Simulation summary

We ran DFT (PBEsol) on the CsAuSe3(010) surface in C2/c (slab thickness = 13.1 Å) and found that its conduction band minimum below the vacuum level is 4.05 eV. When the (010) surface of Ag2HgSiS3Se in Cm (11.8 Å film) is calculated with WC (remark: doubtful: it includes the strain energy of another functional's geometry), the surface formation energy is 0.40 J m⁻².